Simulation summary

Within r2SCAN+rVV10, trigonal Mo10Nb4P7S14 in P321 is found to have a depth of a free layer's highest filled level below the vacuum's of 5.81 eV, a step in the vacuum level across a free layer of 0.22 eV, a calculated excess of a free layer's band gap over the crystal's of 0.00 eV, a net moment of a free layer of 0 μB per nm² and an exfoliation energy of 20.8 meV/Å². Within r2SCAN+rVV10, trigonal Nb2CSe2 in P-3c1 is found to have a depth of a free layer's highest filled level below the vacuum's of 5.26 eV, a step in the vacuum level across a free layer of 0.00 eV, a calculated excess of a free layer's band gap over the crystal's of 0.00 eV, a net moment of a free layer of 0 μB per nm² and an exfoliation energy of 20.7 meV/Å².